Calculations on the gas-phase reaction Cu(guan) → Cu + guan (guan: N,N'-diisopropyl-2-dimethylamidoguanidinato) with ωB97M-V//PBE0-D3(BJ) (remark: not checked against measurements) yield a bond dissociation enthalpy at 298 K of 264.2 kJ/mol, a Gibbs energy of reaction at 298 K and 1 bar of 223 kJ/mol, a Gibbs energy of reaction at 500 K and 1 bar of 194 kJ/mol and a Gibbs energy of reaction at 700 K and 1 bar of 166 kJ/mol.
With ωB97M-V//ωB97X-D3(BJ), we obtain for the gas-phase dissociative electron attachment e⁻ + InH2Br → InH2⁻ + Br (remark: not checked against measurements) a thermochemical threshold energy at 0 K of 2.26 eV.
With PBE0-D3(BJ)/SMD//B3LYP-D4 with no outer waters, we obtain for the aqueous conversion of [TaF3(OH)2(H2O)] (octahedral, singlet) to [TaOF3(H2O)2] (octahedral, singlet) (reaction balanced with liquid water) (remark: not checked against measurements) a standard Gibbs energy change at 25 °C of 2.4 kJ/mol.
Calculations on an arsenic dopant on an oxygen site in magnesium oxide (net charge -1 e) with hybrid DFT (HSE06) yield a distance from As to Mg (the 6 nearest Mg) of 2.27 Å and a stretching force constant between As and Mg (the 6 nearest Mg) of 11.5 eV/Å².
With DFT (PBEsol), we obtain for the 12-formula-unit anatase TiO$_{2}$ cell containing 2 Al_Ti and 1 oxygen vacancy (V_O) (SG P1, 1 SQS cell, unstressed, ideal-anatase axes a ≤ b) (remark: the same calculation in r2SCAN+rVV10 missed its lab check) a soft-mode frequency along a of 273 cm-1, a soft-mode frequency along b of 116 cm-1, a soft-mode frequency along c of 362 cm-1, a soft-mode share of the ionic permittivity along a of 0.12, a soft-mode share of the ionic permittivity along b of 0.23 and a soft-mode share of the ionic permittivity along c of 0.10.
Calculations on an In atom (bonded to 6 O; 3.05 Å from the defect) at interstitial H (charge +1; as a hydroxyl; nearest metals Zn at 2.4 Å, In at 2.7 Å, In at 2.9 Å, In at 2.9 Å and In at 2.9 Å) in In-Ga-Zn oxide (amorphous, 5:1:3 metal atomic ratio) with LAK on r2SCAN geometries (remark: such values missed their lab check, which had only other elements; a learned potential made the glass; includes a lasting rearrangement of the glass) yield a quadrupole coupling C_Q of ¹¹⁵In of -209 MHz.
With scalar-relativistic PBE0, we obtain for an isolated Cd⁰–I⁰ atom pair (lowest electronic state found, head-on collision, vs. center-of-mass energy) (remark: not checked against measurements) a distance of closest approach (at 1000 eV) of 0.731 Å and a distance of closest approach (at 3000 eV) of 0.527 Å.
With r2SCAN with HSE06 band edges, we obtain for a silicon dopant on an oxygen site in cubic indium(III) oxide (under the most favourable growth conditions for the dopant, Δμ_Si = -3.03 eV and Δμ_O = -3.07 eV relative to the elemental phases) (remark: an unsure finite-size correction; not checked against measurements) a formation energy with Fermi level at valence band top (charge +6) of -9.21 eV, a formation energy with Fermi level at valence band top (charge +5) of -7.43 eV, a formation energy with Fermi level at valence band top (charge +4) of -5.72 eV and a formation energy with Fermi level in mid gap of -1.40 eV.